Simulation summary

According to harmonic transition-state theory on optB88-vdW//rev-vdW-DF2, CO$_{2}$* → CO* + O* on Ir(211) with 9.1 × 10¹⁴ O atoms/cm² present beforehand (slab cell with a surface area of 1.09 nm²) (remark: the same calculation in rev-vdW-DF2 missed its lab check on clean surfaces' barriers; the layer rearranges into a higher form than its reference, and a lower one may exist; the layer has a lower arrangement that the search missed; the search may have missed a lower arrangement of the layer) has a log10 of the reverse reaction rate per site in s⁻¹ at unit coverages and 300 °C of 4.8.

According to harmonic transition-state theory on optB88-vdW//rev-vdW-DF2, the reaction Rh(MeCp)* + O* → Rh(cyclo[C(CH2)CHCHCHCH])* + OH* on Rh(100) (remark: the same calculation in rev-vdW-DF2 missed its lab check on barriers; an adsorbate's ring lies on the surface, and has nearly left its metal; the barrier may be far too high, as the path may not begin at the reactant's lowest pose) has a log10 of the reverse reaction rate per site in s⁻¹ at unit coverages and 300 °C of 0.3.

At the harmonic transition-state theory on RPBE//rev-vdW-DF2 level, the reaction CH3NCH2CH(CH3)O* → CH3CHCH2NCH3* + O* on Al/Cu-terminated θ-CuAl2(101) (remark: the surface itself rearranges) shows a log10 of the reverse reaction rate per site in s⁻¹ at unit coverages and 300 °C of -0.4.

At the harmonic transition-state theory on rev-vdW-DF2 level, the reaction cyclo[CCCHCHCHCH]* → cyclo[CCCCHCHCH]* + H* on Si-terminated tetragonal WSi2(112) precovered with 14.5 Si per nm² (slab cell with a surface area of 1.24 nm²) (remark: this method missed its lab check on clean surfaces' barriers; the surface itself rearranges; the layer rearranges into a lower form than its reference; the barrier may be far too high, as the path may not begin at the reactant's lowest pose; the search may have missed a lower arrangement of the layer) shows a log10 of the reverse reaction rate per site in s⁻¹ at unit coverages and 300 °C of -2.8.

At the harmonic transition-state theory on optB88-vdW//rev-vdW-DF2 level, the reaction H2* → 2 H* on Al-terminated Al3Ti(110) precovered with 21.4 H per nm² (slab cell with a surface area of 1.4 nm²) (remark: the same calculation in rev-vdW-DF2 missed its lab check on clean surfaces' barriers; the surface itself rearranges; the barrier may be too high, as the path starts above the reactants' lowest state; the layer rearranges into a higher form than its reference, and a lower one may exist; DFT didn't follow the whole path) shows a log10 of the reverse reaction rate per site in s⁻¹ at unit coverages and 300 °C of 0.9.

At the harmonic transition-state theory on RPBE//rev-vdW-DF2 level, the dissociation of Mo(NH$_{3}$)(PF$_{3}$)* into Mo(PF$_{3}$)* and NH$_{3}$* on Mo/N-terminated β-Mo$_{2}$N(001) (remark: the program warned about an electronic state) shows a log10 of the reverse reaction rate per site in s⁻¹ at unit coverages and 300 °C of 8.4.

At the harmonic transition-state theory on RPBE//rev-vdW-DF2 level, the reaction Al(C2H5)3I* → Al(C2H5)2I* + C2H5* on Al/Sc-terminated Al3Sc(111) (remark: an adsorbate has partly split; the barrier may be far too high, as the top wasn't joined to the reactant; no saddle, as the path falls straight to the products) shows a log10 of the reverse reaction rate per site in s⁻¹ at unit coverages and 300 °C of 3.4.

At the harmonic transition-state theory on RPBE//rev-vdW-DF2 level, the surface step SiH$_{4}$* → SiH$_{3}$* + H* on the Ni termination of δ-Ni$_{2}$Si(100) (cell axes b < a < c) covered beforehand with 2.9 CH$_{2}$CHCH$_{2}$ per nm² (slab cell with a surface area of 1.05 nm²) (remark: the layer rearranges into a higher form than its reference, and a lower one may exist; no saddle was found on the path) shows a log10 of the reverse reaction rate per site in s⁻¹ at unit coverages and 300 °C of 12.6 and a log10(reaction probability per collision from the gas) at 300 °C, site blocking by the layer ignored of -0.1.

According to harmonic transition-state theory on r²SCAN+rVV10//rev-vdW-DF2, the Si$_{3}$H$_{8}$* → SiH$_{3}$SiH$_{2}$SiH$_{2}$* + H* step on a NiSi(111) slab with Ni/Si termination and 1.9 acac per nm² already adsorbed (1.54 nm² cell, acac: acetylacetonate) (remark: the same calculation in rev-vdW-DF2 missed its lab check on clean surfaces' barriers) has a log10 of the reverse reaction rate per site in s⁻¹ at unit coverages and 300 °C of -1.1 and a log10(reaction probability per collision from the gas) at 300 °C, site blocking by the layer ignored of -2.5.

According to harmonic transition-state theory on optB88-vdW//rev-vdW-DF2, the elementary step SiH$_{4}$* → SiH$_{3}$* + H* on the Si termination of Mo$_{3}$Si(110) at 7.4 nm⁻² Br precoverage (slab cell with a surface area of 1.35 nm²) (remark: the same calculation in rev-vdW-DF2 missed its lab check on clean surfaces' barriers; the layer rearranges into a higher form than its reference, and a lower one may exist; an adsorbed state may be short-lived) has a log10 of the reverse reaction rate per site in s⁻¹ at unit coverages and 300 °C of 10.8.

At the harmonic transition-state theory on r²SCAN+rVV10//rev-vdW-DF2 level, the reaction Ti(NH2)CpCl3* → Ti(HCl)Cp(NH)Cl2* on N/Ti-terminated TiN(100) (remark: the same calculation in rev-vdW-DF2 missed its lab check on barriers; a bond is so stretched that an adsorbate may be little more than its pieces; no saddle, and the path may rise further) shows a 300 °C reverse rate constant, log10(k/s⁻¹) of 6.4.

According to harmonic transition-state theory on optB88-vdW//rev-vdW-DF2, the reaction Ni(CH3CH(CH3)NCHCHNC(CH3)CH3)(iPr-dad)* → Ni(iPr-dad)* + CH3CH(CH3)NCHCHNC(CH3)CH3* on Ni(111) (iPr-dad: 1,4-diisopropyl-1,4-diazabutadiene) (remark: the same calculation in rev-vdW-DF2 missed its lab check on barriers; the saddle has no imaginary mode on a rigid slab; close to its periodic image, so may depend on the cell's size) has a log10 of the reverse reaction rate per site in s⁻¹ at unit coverages and 300 °C of 1.7.

At the harmonic transition-state theory on r²SCAN+rVV10//rev-vdW-DF2 level, the dissociation of adsorbed SiIOH into adsorbed OH and SiI on the Si-terminated (112) surface of tetragonal MoSi$_{2}$ (remark: the same calculation in rev-vdW-DF2 missed its lab check on barriers; the surface itself rearranges) shows a log10 of the reverse reaction rate per site in s⁻¹ at unit coverages and 300 °C of 5.7.

At the harmonic transition-state theory on RPBE//rev-vdW-DF2 level, N$_{2}$O* → N$_{2}$* + O* on Mo(110) with 10.7 × 10¹⁴ O atoms/cm² present beforehand (slab cell with a surface area of 1.12 nm²) (remark: the layer has a lower arrangement that the search missed; the layer rearranges into a higher form than its reference, and a lower one may exist) shows a log10 of the reverse reaction rate per site in s⁻¹ at unit coverages and 300 °C of -19.2 and a log10(reaction probability per collision from the gas) at 300 °C, site blocking by the layer ignored of -0.7.

At the harmonic transition-state theory on rev-vdW-DF2 level, the reaction Ru(C6H6)(chd)* → Ru(cyclo[CCHCHCHCHCH])(chd)* + H* on Al/Ru-terminated RuAl(110) (chd: 1,3-cyclohexadiene) (remark: this method missed its lab check on barriers; an adsorbate's ring lies on the surface, and has nearly left its metal) shows a log10 of the reverse reaction rate per site in s⁻¹ at unit coverages and 300 °C of -10.3.

At the harmonic transition-state theory on r²SCAN+rVV10//rev-vdW-DF2 level, the elementary step Rh(CO)$_{2}$* → Rh(CO)* + CO* on RhAl(110) (Al/Rh termination) precovered with 5.9 Al(CH$_{3}$) per nm² (slab cell with a surface area of 1.01 nm²) (remark: the same calculation in rev-vdW-DF2 missed its lab check on clean surfaces' barriers; the layer rearranges into a higher form than its reference, and a lower one may exist; the saddle has no imaginary mode on a rigid slab) shows a log10 of the reverse reaction rate per site in s⁻¹ at unit coverages and 300 °C of 2.2.

According to harmonic transition-state theory on RPBE//rev-vdW-DF2, the reaction CoCl2* → CoCl* + Cl* on Al/Co-terminated CoAl(110) precovered with 17.6 Co per nm² (0.91 nm² cell) (remark: may include the slab's own magnetism; an adsorbed state may be short-lived; the barrier may be too high, as the path starts above the reactants' lowest state) has a log10 of the reverse reaction rate per site in s⁻¹ at unit coverages and 300 °C of 7.8.

According to harmonic transition-state theory on RPBE//rev-vdW-DF2, the reaction Si2H6* → 2 SiH3* on Co/Si-terminated CoSi(100) precovered with 1.9 (Cp) per nm² (1.56 nm² cell) has a log10 of the reverse reaction rate per site in s⁻¹ at unit coverages and 300 °C of 4.9 and a log10(reaction probability per collision from the gas) at 300 °C, site blocking by the layer ignored of -0.4.

At the harmonic transition-state theory on RPBE//rev-vdW-DF2 level, breakdown of SiF$_{3}$CH$_{3}$ already adsorbed on Co/Si-terminated CoSi$_{2}$(110) into CH$_{3}$* and SiF$_{3}$* (remark: DFT didn't follow the whole path) shows a log10 of the reverse reaction rate per site in s⁻¹ at unit coverages and 300 °C of 0.2 and a log₁₀ of the surface reaction probability per collision from the gas phase at 300 °C of -17.9.

At the harmonic transition-state theory on r²SCAN+rVV10//rev-vdW-DF2 level, the reaction SiH4* → SiH3* + H* on Si-terminated IrSi(011) (axes b < a < c) precovered with 4.4 PF3 per nm² (1.57 nm² cell) (remark: the same calculation in rev-vdW-DF2 missed its lab check on clean surfaces' barriers; an adsorbed state may be short-lived; the saddle is mainly another motion than the bond's breaking) shows a log10 of the reverse reaction rate per site in s⁻¹ at unit coverages and 300 °C of 4.4.

At the harmonic transition-state theory on optB88-vdW//rev-vdW-DF2 level, the reaction Ru(PhEt)(chd)* + O* → Ru(cyclo[C(CH2CH2)CHCHCHCHCH])(chd)* + OH* on Ru(10-15) (PhEt: ethylbenzene, chd: 1,3-cyclohexadiene) (remark: the same calculation in rev-vdW-DF2 missed its lab check on barriers; a bond is so stretched that an adsorbate may be little more than its pieces) shows a log10 of the reverse reaction rate per site in s⁻¹ at unit coverages and 300 °C of 0.7.

According to harmonic transition-state theory on RPBE//rev-vdW-DF2, AlH(acac)* → AlH* + acac* on Pt(111) (acac: acetylacetonate) (remark: DFT didn't follow the whole path) has a log10 of the reverse reaction rate per site in s⁻¹ at unit coverages and 300 °C of 13.0.

At the harmonic transition-state theory on optB88-vdW//rev-vdW-DF2 level, the surface reaction Co(CO)$_{3}$(NO)* + O* ⟶ Co(CO)$_{2}$(NO)* + CO$_{2}$* on the Co(0001) slab (remark: the same calculation in rev-vdW-DF2 missed its lab check on barriers; a ligand is bound by another atom than usual; the path's real top is probably higher; only an estimate, as no saddle converged) shows a log10 of the reverse reaction rate per site in s⁻¹ at unit coverages and 300 °C of 6.3.

At the harmonic transition-state theory on optB88-vdW//rev-vdW-DF2 level, the reaction SiH3CH3* → CH3* + SiH3* on Si-terminated TaSi2(10-12) precovered with 7.9 CH3 per nm² (1.53 nm² cell) (remark: the same calculation in rev-vdW-DF2 missed its lab check on clean surfaces' barriers; the surface itself rearranges; the layer rearranges into a higher form than its reference, and a lower one may exist; the layer has a lower arrangement that the search missed; the barrier may be too high, as the path starts above the reactants' lowest state; counts from the reactant's rearranged layer; the top may be too high, as its layer is in a higher form than the reactant's; further bonds break past the saddle) shows a log10 of the reverse reaction rate per site in s⁻¹ at unit coverages and 300 °C of -3.3.

At the harmonic transition-state theory on optB88-vdW//rev-vdW-DF2 level, the reaction AlH(CH3)2* + NiCl2* → AlH(CH3)2Cl* + NiCl* on Al-terminated NiAl(100) (remark: the same calculation in rev-vdW-DF2 missed its lab check on barriers; a bond is so stretched that an adsorbate may be little more than its pieces) shows a log10 of the reverse reaction rate per site in s⁻¹ at unit coverages and 300 °C of 9.6.

At the harmonic transition-state theory on r²SCAN+rVV10//rev-vdW-DF2 level, the reaction Al(C2H5)2(Cp)* → Al(C2H5)2* + (Cp)* on Al-terminated Ni2Al3(10-11) (remark: the same calculation in rev-vdW-DF2 missed its lab check on barriers; the barrier may be too low, as DFT didn't follow the whole path) shows a log10 of the reverse reaction rate per site in s⁻¹ at unit coverages and 300 °C of 5.9 and a log₁₀ of the surface reaction probability per collision from the gas phase at 300 °C of 0.0.

At the harmonic transition-state theory on rev-vdW-DF2 level, the reaction Si$_{3}$H$_{8}$* → SiH$_{3}$SiH$_{2}$* + SiH$_{3}$* on Si-terminated NbSi$_{2}$(10$\bar{1}$2) precovered with 7.8 CH$_{3}$ per nm² (slab cell with a surface area of 1.53 nm²) (remark: this method missed its lab check on clean surfaces' barriers; the surface itself rearranges; the layer rearranges into a higher form than its reference, and a lower one may exist; the saddle has no imaginary mode on a rigid slab; may include a further rebuilding of the surface; further bonds break past the saddle) shows a log10 of the reverse reaction rate per site in s⁻¹ at unit coverages and 300 °C of -1.1.